C-type yttrium oxide, Co_i
functional: DD-RSH-CAM
shortest Co–O bond length, q = +5: 1.81 angstrom
shortest Co–O bond length, q = +4: 1.88 angstrom
shortest Co–O bond length, q = +3: 1.90 angstrom
shortest Co–O bond length, q = +2: 1.93 angstrom
shortest Co–O bond length, q = +1: 2.25 angstrom
shortest Co–O bond length, q = 0: 1.96 angstrom